DFT results

With r2SCAN meta-GGA, we obtain for F migration by the interstitial mechanism in Ta5N6 (space group P63/mcm) (remark: not checked against measurements; the real crystal is probably full of vacancies, unlike this ideal one) a migration barrier for diffusion along [001] (without zero-point energy) of 2.44 eV and a migration barrier for diffusion along [001] (with zero-point energy) of 2.47 eV.
With HSE06 on r²SCAN geometries, we obtain for an extra W atom in amorphous Si2N2O (mean over cells' lowest sites) (remark: not checked against measurements; a learned potential made the glass; the guest binds to a flaw of the glass in some cells) a transition level above valence band (+3/+2) of 0.29 eV, a transition level above valence band (+2/+1) of 1.23 eV and a transition level above valence band (+1/0) of 2.20 eV.
Calculations on breakdown of CH2C(O)CHC(CH)O already adsorbed on platinum (111) into CH2C(O)CHCO* and CH* with harmonic transition-state theory on RPBE//rev-vdW-DF2 yield a log10 of the forward rate constant in s⁻¹ (200 °C) of 3.8, a log10 of the forward rate constant in s⁻¹ (300 °C) of 5.4, a log10 of the forward rate constant in s⁻¹ (400 °C) of 6.5 and a log10 of the backward rate constant in s⁻¹ (300 °C, per site at unit coverages) of -1.3.
With r²SCAN+rVV10, we obtain for the reaction O-H* + O-SiHMe(OEt)* → (O)2SiHMe* + EtOH (later ligand exchange; following O-H* + SiHMe(OEt)2 → O-SiHMe(OEt)* + EtOH; the grafted Si is bonded to one O of the surface) on OH-terminated amorphous SiO2 (4.1 OH nm⁻²) (lateral cell size 1.45 nm²) (remark: not checked against measurements; one patch of a glass that a learned potential made; the reference surface relaxed to a lower form) a reaction energy (to the separated products) of 0.89 eV, a reaction energy (to the adsorbed products, before desorption) of 0.44 eV and a desorption energy of the gaseous product of 0.45 eV.